First-principles data

transition-state theory on PBEsol with r²SCAN+rVV10's prefactor gives an individual Pt adatom at the Cu(111) B-step with triangular microfacets (remark: the same calculation in r2SCAN+rVV10 missed its lab check on barriers; the adatom is metastable, as it's lower once it enters or rearranges the surface; the prefactor is assumed, and may be tenfold off; only a scale, as the barrier is under 3 kT) a frequency per pathway of exchange descent at the step edge at 25 °C of 5e+11 s⁻¹, a frequency per pathway of exchange descent at the step edge at 100 °C of 6e+11 s⁻¹, a frequency per pathway of exchange descent at the step edge at 250 °C of 7.4e+11 s⁻¹ and a frequency per pathway of exchange descent at the step edge at 400 °C of 8.3e+11 s⁻¹.
transition-state theory on PBEsol predicts that a single Rh adatom at a B step (with a triangular microfacet), with Al in every second site of its edge, of Rh(111) (remark: the same calculation in r2SCAN+rVV10 missed its lab check on barriers; the adatom is metastable, as it's lower once it enters or rearranges the surface; the added element's arrangement is assumed; the prefactor is assumed, and may be tenfold off; only a scale, as the barrier is under 3 kT) has a frequency per pathway of exchange descent at the step edge at 250 °C of 1.1e+11 s⁻¹ and a frequency per pathway of exchange descent at the step edge at 400 °C of 2.2e+11 s⁻¹.